DyCu4Al8 intermetallic (I4/mmm) by r2SCAN => rms atomic displacement of dysprosium per Cartesian direction at 0 K 0.032 Å, rms atomic displacement of copper per Cartesian direction at 0 K 0.044 Å, rms atomic displacement of aluminum per Cartesian direction at 0 K 0.052 Å
Ba2NdAlO5 (barium neodymium aluminum oxide) (P21) by r2SCAN => rms atomic displacement of barium per Cartesian direction at 0 K 0.040 Å, rms atomic displacement of neodymium per Cartesian direction at 0 K 0.033 Å, rms atomic displacement of aluminum per Cartesian direction at 0 K 0.044 Å, rms atomic displacement of oxygen per Cartesian direction at 0 K 0.066 Å
Ba4FeTi2O10 (barium iron titanium oxide) (Cmce) by r2SCAN+U => rms atomic displacement of barium per Cartesian direction at 0 K 0.037 Å, rms atomic displacement of iron per Cartesian direction at 0 K 0.036 Å, rms atomic displacement of titanium per Cartesian direction at 0 K 0.038 Å, rms atomic displacement of oxygen per Cartesian direction at 0 K 0.060 Å
Lu3Ni6Si2 (Im-3m) by r2SCAN => rms atomic displacement of lutetium per Cartesian direction at 0 K 0.031 Å, rms atomic displacement of nickel per Cartesian direction at 0 K 0.041 Å, rms atomic displacement of silicon per Cartesian direction at 0 K 0.048 Å
Zr6N (zirconium nitride) (P-31m) by r2SCAN => rms atomic displacement of zirconium per Cartesian direction at 0 K 0.037 Å, rms atomic displacement of nitrogen per Cartesian direction at 0 K 0.054 Å
Pt2AuS4 (platinum gold sulfide) (P2/m) by r2SCAN => rms atomic displacement of platinum per Cartesian direction at 0 K 0.028 Å, rms atomic displacement of gold per Cartesian direction at 0 K 0.043 Å, rms atomic displacement of sulfur per Cartesian direction at 0 K 0.045 Å
Ag1 In1 Se4 Si1 (I-4) by r2SCAN+rVV10 => rms atomic displacement of silver per Cartesian direction at 0 K 0.052 Å, rms atomic displacement of indium per Cartesian direction at 0 K 0.043 Å, rms atomic displacement of silicon per Cartesian direction at 0 K 0.049 Å, rms atomic displacement of selenium per Cartesian direction at 0 K 0.045 Å
AgCdInS3 (silver cadmium indium sulfide) (Cm) by r2SCAN+rVV10 => rms atomic displacement of silver per Cartesian direction at 0 K 0.059 Å, rms atomic displacement of cadmium per Cartesian direction at 0 K 0.049 Å, rms atomic displacement of indium per Cartesian direction at 0 K 0.044 Å, rms atomic displacement of sulfur per Cartesian direction at 0 K 0.055 Å
Ba4HfO6 (barium hafnium oxide) (R-3c) by r2SCAN => rms atomic displacement of barium per Cartesian direction at 0 K 0.038 Å, rms atomic displacement of hafnium per Cartesian direction at 0 K 0.029 Å, rms atomic displacement of oxygen per Cartesian direction at 0 K 0.063 Å
Br1 Cl1 Eu2 F2 (P4mm) by r2SCAN => rms atomic displacement of europium per Cartesian direction at 0 K 0.037 Å, rms atomic displacement of bromine per Cartesian direction at 0 K 0.046 Å, rms atomic displacement of chlorine per Cartesian direction at 0 K 0.060 Å, rms atomic displacement of fluorine per Cartesian direction at 0 K 0.063 Å
ZnNi2IrO6 (zinc nickel iridium oxide) (R3) by r2SCAN+U => rms atomic displacement of zinc per Cartesian direction at 0 K 0.043 Å, rms atomic displacement of nickel per Cartesian direction at 0 K 0.038 Å, rms atomic displacement of iridium per Cartesian direction at 0 K 0.025 Å, rms atomic displacement of oxygen per Cartesian direction at 0 K 0.053 Å
Nb3Cr3C (niobium chromium carbide) (Fd-3m) by r2SCAN => rms atomic displacement of niobium per Cartesian direction at 0 K 0.032 Å, rms atomic displacement of chromium per Cartesian direction at 0 K 0.039 Å, rms atomic displacement of carbon per Cartesian direction at 0 K 0.050 Å